Calculated properties

* appearance of Br⁺ from gaseous SbOBr2 under electron impact (co-products: SbOBr + 2 e⁻): B2GP-PLYP-D3(BJ)//ωB97X-D3(BJ) (remark: not checked against measurements) thermochemical threshold energy at 0 K 12.64 eV
* the gas-phase dissociative electron attachment e⁻ + SbMe → Sb + CH3⁻: ωB97M-V//ωB97X-D3(BJ) (remark: not checked against measurements) thermochemical threshold energy at 0 K 2.07 eV
* gas-phase ion-pair formation e⁻ + n-Si4H10 → Si2H5⁺ + Si2H5⁻ + e⁻, parent molecule: tetrasilane: PBE0-D3(BJ)//ωB97X-D3(BJ) (remark: not checked against measurements) thermochemical threshold energy at 0 K 9.07 eV
* ion-pair production in the gas phase (e + PHBr2 → PBr2⁺ + H⁻ + e): PBE0-D3(BJ)//ωB97X-D3(BJ) (remark: not checked against measurements) thermochemical threshold energy at 0 K 10.81 eV
* gas-phase dissociative ionization e⁻ + TiCpMe3 → TiCpMe2 + CH3⁺ + 2 e⁻: PBE0-D3(BJ)//ωB97X-D3(BJ) (remark: not checked against measurements) thermochemical threshold energy at 0 K 12.28 eV
* gas-phase dissociative ionization e⁻ + InMe2(dmae) → InMe2⁺ + dmae + 2 e⁻, dmae: 2-dimethylaminoethoxo: ωB97M-V//ωB97X-D3(BJ) (remark: not checked against measurements) thermochemical threshold energy at 0 K 9.89 eV
* gas-phase dissociative ionization e⁻ + SiMe3(O2CH) → SiMe2(O2CH) + CH3⁺ + 2 e⁻: r2SCAN-D4//ωB97X-D3(BJ) (remark: not checked against measurements) thermochemical threshold energy at 0 K 13.80 eV
* gas-phase dissociative ionization e⁻ + Sn(iPr)(NMe2)3 → Sn(iPr)(NMe2)2 + NMe2⁺ + 2 e⁻: ωB97M-V//ωB97X-D3(BJ) (remark: not checked against measurements; a ground state's spin is unsure; the ion is taken intact, though it has a lower isomer) thermochemical threshold energy at 0 K 11.35 eV
* the gas-phase dissociative electron attachment e⁻ + BH(PH3) → B(PH3)⁻ + H: B2GP-PLYP-D3(BJ)//ωB97X-D3(BJ) (remark: not checked against measurements) thermochemical threshold energy at 0 K 3.22 eV
* gas-phase dissociative electron attachment e⁻ + GaMe2(OEt) → GaMe(OEt) + CH3⁻: CCSD(T)//ωB97X-D3(BJ) (remark: not checked against measurements) thermochemical threshold energy at 0 K 3.18 eV
* ion-pair production in the gas phase (e + GeFCl3 → GeFCl2⁺ + Cl⁻ + e): r2SCAN-D4//ωB97X-D3(BJ) (remark: not checked against measurements) thermochemical threshold energy at 0 K 9.20 eV
* ion-pair production in the gas phase (e + NiPr2 → (CH3)2CHNC(CH3)2⁺ + H⁻ + e), parent molecule: diisopropylaminyl radical: PBE0-D3(BJ)//ωB97X-D3(BJ) (remark: not checked against measurements) thermochemical threshold energy at 0 K 8.58 eV
* the gas-phase dissociative electron attachment e⁻ + ScHCl2 → ScCl2⁻ + H: B2GP-PLYP-D3(BJ)//ωB97X-D3(BJ) (remark: not checked against measurements) thermochemical threshold energy at 0 K 1.42 eV
* the gas-phase dissociative ionization e⁻ + AsHCl2 → AsCl2 + H⁺ + 2 e⁻: r2SCAN-D4//ωB97X-D3(BJ) (remark: not checked against measurements) thermochemical threshold energy at 0 K 16.27 eV
* the gas-phase dissociative ionization e⁻ + W(CO)2(NH3) → W(CO)(NH3)⁺ + CO + 2 e⁻: PBE0-D3(BJ)//ωB97X-D3(BJ) (remark: not checked against measurements) thermochemical threshold energy at 0 K 8.22 eV
* the gas-phase dissociative electron attachment e⁻ + OsS2 → OsS⁻ + S: B2GP-PLYP-D3(BJ)//ωB97X-D3(BJ) (remark: not checked against measurements) thermochemical threshold energy at 0 K 2.98 eV
* the gas-phase dissociative ionization e⁻ + NbFCl3 → NbCl3 + F⁺ + 2 e⁻: PBE0-D3(BJ)//ωB97X-D3(BJ) (remark: not checked against measurements) thermochemical threshold energy at 0 K 22.91 eV
* gas-phase dissociative electron attachment e⁻ + SiMe2(OtBu) → SiMe(OtBu) + CH3⁻: ωB97M-V//ωB97X-D3(BJ) (remark: not checked against measurements) thermochemical threshold energy at 0 K 2.04 eV
* O⁻ formation from gas-phase BaO by electron attachment with loss of atomic Ba: PBE0-D3(BJ)//ωB97X-D3(BJ) (remark: not checked against measurements) thermochemical threshold energy at 0 K 4.34 eV
* dissociative electron capture by ZnF(OH) in the gas phase giving ZnF + OH⁻: PBE0-D3(BJ)//ωB97X-D3(BJ) (remark: not checked against measurements) thermochemical threshold energy at 0 K 2.39 eV
* dissociative electron attachment to gas-phase CFBrI2 yielding CFBrI⁻ + I: B2GP-PLYP-D3(BJ)//ωB97X-D3(BJ) (remark: not checked against measurements) thermochemical threshold energy at 0 K -0.50 eV
* gas-phase dissociative ionization e⁻ + SiCl3(OtBu) → SiCl3 + OtBu⁺ (rearranged) + 2 e⁻: ωB97M-V//ωB97X-D3(BJ) (remark: not checked against measurements) thermochemical threshold energy at 0 K 10.97 eV
* gas-phase dissociative electron capture by [Ru(CO)3(py)] producing [Ru(CO)3]⁻ and neutral pyridine, py: pyridine: B2GP-PLYP-D3(BJ)//ωB97X-D3(BJ) (remark: not checked against measurements) thermochemical threshold energy at 0 K -0.16 eV
* gas-phase electron-impact dissociative ionization Cu(C2H4) + e⁻ → C2H4⁺ + Cu + 2e⁻: B2GP-PLYP-D3(BJ)//ωB97X-D3(BJ) (remark: not checked against measurements) thermochemical threshold energy at 0 K 10.50 eV